First-principles data

TlICl2 (R-3m) / DFT-r2SCAN / optical permittivity ε_opt 4.66
monoclinic RbGaAl2Te5 (Cm, #8) / DFT-r2SCAN / optical permittivity ε_opt 6.51
monoclinic K2Pd(CN)4 (P2_1/c, #14) / DFT-HSE06 / optical permittivity ε_opt 2.24 / lowest optical phonon frequency at Γ 25 cm^-1 / wavenumber of the highest vibrational mode at the Brillouin zone center with TO–LO splitting 2263 cm^-1
orthorhombic NaAlP2S6 (Fdd2, #43) / DFT-r2SCAN / optical permittivity ε_opt 4.24 / lowest optical phonon frequency at Γ 61 cm^-1 / wavenumber of the highest vibrational mode at the Brillouin zone center with TO–LO splitting 620 cm^-1 / mean polar phonon frequency 217 cm^-1
Be(N3)2 (P42/m) / DFT-r2SCAN / optical permittivity ε_opt 2.70
monoclinic PdGeS3 (C2/m, #12) / DFT-r2SCAN / optical permittivity ε_opt 7.17
rhombohedral TlNbWO6 (R3m, #160) / DFT-r2SCAN / optical permittivity ε_opt 5.70 / lowest optical phonon frequency at Γ 104 cm^-1 / wavenumber of the highest vibrational mode at the Brillouin zone center with TO–LO splitting 951 cm^-1
rhombohedral KBi2VO6 (R3, #146) / DFT-r2SCAN / optical permittivity ε_opt 6.11 / lowest optical phonon frequency at Γ 86 cm^-1 / wavenumber of the highest vibrational mode at the Brillouin zone center with TO–LO splitting 762 cm^-1 / mean polar phonon frequency 113 cm^-1
monoclinic Ra2LaI4Br3 (P2_1, #4) / DFT-r2SCAN / optical permittivity ε_opt 4.04
orthorhombic PbCN2 (Pnma, #62) / DFT-r2SCAN / optical permittivity ε_opt 5.53 / lowest optical phonon frequency at Γ 10 cm^-1 / wavenumber of the highest vibrational mode at the Brillouin zone center with TO–LO splitting 2165 cm^-1 / mean polar phonon frequency 74 cm^-1
AgI (P-6m2) / DFT-r2SCAN / optical permittivity ε_opt 6.12; vs measured: AgI (zinc blende, F-43m): electronic permittivity 4.72
Mg2TiO4 (Cmmm) / DFT-r2SCAN / optical permittivity ε_opt 3.74 / lowest optical phonon frequency at Γ 98 cm^-1 / wavenumber of the highest vibrational mode at the Brillouin zone center with TO–LO splitting 759 cm^-1